Computed values

[DFT (r2SCAN)] Hf4PtCu (space group P2/m): volume = 18.9 Å³ per atom
[r2SCAN+rVV10] Zr2CoNiGe2 (space group Pmc21): volume = 15.3 Å³ per atom
[hybrid DFT (HSE06)] Ba2SbSnP (space group P21/m): volume = 37.8 Å³ per atom
[DFT (PBEsol)] Zr3Ti5Au2Ag2 (space group Imm2): volume = 18.1 Å³ per atom